We ran DFT-r2SCAN on Al<sub>4</sub>In<sub>3</sub>As<sub>7</sub> in R3m, No. 160 and found that its formation energy is -0.50 eV/atom.